First-principles data

Compound, Space group, System, Theory, Result, measured
Bi2SeTe2, -, "2D form, -2% uniaxial strain in its plane, at right angles to a shortest lattice vector", CHGNet 0.3.0+D3(BJ) (machine-learned potential), "energy relative to the unstrained cell 0.220 meV/atom; uniaxial stress, positive in tension -0.126 N/m", -
NbWTe4, #187, +2% biaxial strain in the (0001) plane, DFT (PBEsol), density of states within about 0.2 eV of the Fermi level 0.538 states/eV per atom, -
Ge3N4, P31c, -, PET-OMAD-S (machine-learned potential), formation energy -0.20 eV/atom, "Ge3N4 (phase not stated): formation enthalpy = -15.7 kcal/mol, or -0.0973 eV/atom (298 K)"
ZrPtS4, #156, -, MACE-MPA-0+D3(BJ) (machine-learned potential), shear modulus (Hill average) 22.53 GPa; Young's modulus (Hill average) 58.57 GPa; elastic constant C11 152.4 GPa; elastic constant C12 46.73 GPa; elastic constant C13 15.63 GPa; elastic constant C33 51.09 GPa, -